Within DD-r2SCANH with spin-orbit coupling, Mg₃MoO₆ (R-3, No. 148) is found to have a DD-r2SCANH minimum direct gap minus fundamental gap of 0.12 eV.
Within HSE06+SOC, In0.25Ga0.75As/InAs0.625P0.375 on InP(001) is found to have a barrier height for electrons going from In₀.₂₅Ga₀.₇₅As to InAs₀.₆₂₅P₀.₃₇₅ of -0.0492 eV, a barrier height for holes going from In₀.₂₅Ga₀.₇₅As to InAs₀.₆₂₅P₀.₃₇₅ of 0.138 eV, a computed energy gap of In₀.₂₅Ga₀.₇₅As of 0.609 eV and a computed energy gap of InAs₀.₆₂₅P₀.₃₇₅ of 0.697 eV.
GeAsSe(001) with a LaZn(100) overlayer was studied in r2SCAN+rVV10, where its shortest interatomic distance across the interface equals 2.81 Å and its dipole potential step across the interface equals -1.82 eV.
Within r2SCAN+rVV10, BaO(100) with a Bi₂TeO₆(110) overlayer, fit 2 is found to have a work of separation per unit area of 0.888 J/m^2, a shortest interatomic distance across the interface of 2.11 Å and a dipole potential step across the interface of 1.67 eV.
Within r2SCAN+rVV10, ZrB₁₂(100) with an In(001) overlayer is found to have a work of separation per unit area of 2.09 J/m^2, a shortest interatomic distance across the interface of 2.36 Å and a contact potential difference (CPD) of -0.846 eV.
Within r2SCAN+rVV10 with HSE06 band edges, BaCu₂S₂(001) on top of InGaAs₂(100) [zincblende (110)] is found to have a barrier height for holes going from BaCu₂S₂ to InGaAs₂ of -0.269 eV and a barrier height for electrons going from InGaAs₂ to BaCu₂S₂ of 1.20 eV.
β-AlGaO₃/β-(AlₓGa₁₋ₓ)₂O₃ (x = 0.25), coherently strained to (−201)-oriented β-Al₁.₅Ga₀.₅O₃ was studied in a dielectric-dependent hybrid+SOC, where its barrier height for electrons going from β-AlGaO₃ to β-Al₀.₅Ga₁.₅O₃ equals -0.534 eV, its computed energy gap of β-AlGaO₃ equals 6.46 eV and its computed energy gap of β-Al₀.₅Ga₁.₅O₃ equals 5.75 eV.
PbSe(100) with a TiSe₂(0001) overlayer was studied in r2SCAN+rVV10 (remark: this method failed a lab check: work of separation), where its work of separation per unit area equals 0.421 J/m^2.
a-HfO₂ with an AlTc metal gate was studied in r2SCAN (remark: a learned potential made the glass; this method failed a lab check: effective work function on HfO₂), where its effective workfunction Φ_eff equals 3.72 eV.
Sn₂S₃(001) with an Al(111) overlayer was studied in r2SCAN+rVV10, where its shortest interatomic distance across the interface equals 2.29 Å and its dipole potential step across the interface equals -1.18 eV.
CaMg₂As₂(10-11) with a LaSe(100) overlayer was studied in r2SCAN+rVV10, where its shortest interatomic distance across the interface equals 2.62 Å and its dipole potential step across the interface equals -0.157 eV.
Within r2SCAN, the TiGe₂–BeTe(001) interface is found to have an interfacial energy of 0.957 J/m^2.
ScN(100) with a cubic ZnS(110) overlayer was studied in r2SCAN+rVV10, where its work of separation per unit area equals 0.606 J/m^2, its shortest interatomic distance across the interface equals 2.12 Å and its dipole potential step across the interface equals 1.59 eV.
Within r2SCAN+rVV10, SnO(001) with a CoSi₂(111) overlayer is found to have a shortest interatomic distance across the interface of 2.51 Å and a dipole potential step across the interface of 1.35 eV.
α-W(111) with a Ti₂O(0001) overlayer was studied in r2SCAN+rVV10, where its work of separation per unit area equals 5.02 J/m^2, its shortest interatomic distance across the interface equals 2.42 Å and its contact potential difference (CPD) equals 0.484 eV.
Within r2SCAN+rVV10, I4/mcm Ta2Si(101) on Cmce FeSi2(110) (remark: this method failed a lab check: work of separation) is found to have a work of separation per unit area of 3.94 J/m^2.